Calculated properties

Q: What does r2SCAN give for Sn4Co2Pd [P-1]?
A: The calculated bandgap energy is 0.00 eV.

Task: estimate the HSE06 result for GaMnGe [P4/nmm].
Answer: calculated bandgap energy 0.00 eV

Task: estimate the LDA result for InBaP [Pnma].
Answer: calculated bandgap energy 0.00 eV

Q: What does HSE06 give for the (110) surface plane of AgNi2Si [P4/mmm] (film thickness 3.9 Å)?
A: The calculated bandgap energy is 0.00 eV.

Q: What does HSE12 give for Zn5MnZr2Hf4 [Cm]?
A: The calculated bandgap energy is 0.00 eV.

Q: What does r2SCAN give for the (010) surface plane of ScO2 (scandium dioxide) [C2/m] (film thickness 5.0 Å)?
A: The calculated bandgap energy is 2.85 eV.

Task: estimate the r2SCAN result for the (001) surface of Ti2Nb3N5 [C2/m] (14.5 Å film).
Answer: calculated bandgap energy 0.00 eV

Task: estimate the r2SCAN+SOC result for the (101) surface plane of Pt2IrNb3 [P4/mmm] (film thickness 10.9 Å).
Answer: calculated bandgap energy 0.00 eV

Task: estimate the HSE06 result for Y4Al2O9 (YAM) [P21/c].
Answer: calculated bandgap energy 6.04 eV

Q: What does HSE06 give for a (100) film of Mn2Pt5Zn (about 8 Å thick ({110} on the underlying cubic axes), with V for the outermost Mn)?
A: The calculated bandgap energy is 0.00 eV.

Q: What does HSE06 give for a two-dimensional structure of GaIn3Te3Se?
A: The calculated bandgap energy is 1.68 eV.

Task: estimate the PBEsol result for the (100) surface of Sc2Ni2Si [Immm] (5.8 Å film).
Answer: calculated bandgap energy 0.00 eV

Q: What does LDA give for Ba4C2N4Br2ICl [P1]?
A: The calculated bandgap energy is 3.49 eV.

Q: What does HSE06 give for the (001) surface plane of CrRaS2 [P4/nmm] (film thickness 9.1 Å) (remark: doubtful)?
A: The calculated bandgap energy is 0.99 eV.

Q: What does HSE06 give for the (100) surface plane of Ag5Au3 [I-4m2] (film thickness 6.1 Å)?
A: The calculated bandgap energy is 0.00 eV.

Task: estimate the HSE06 result for the (100) surface plane of TlSe-type GaInSe2 (film thickness 4.0 Å).
Answer: calculated bandgap energy 0.36 eV